Formula; Case; Method; Remark; Isotropic ²⁷Al hyperfine coupling a [MHz]; Axial ²⁷Al hyperfine coupling b (A∥ = a + 2b) [MHz]
2H-aluminum nitride; oxygen-vacancy pair (O_N–V_N), charge +1, spin 1/2, about Cs symmetry, nucleus: Al with 2 N at 1.88 Å and 1 O at 1.99 Å, with the most spin; PBEsol on HSE06 geometries; the isotropic part lacks core polarization; 395; 18.4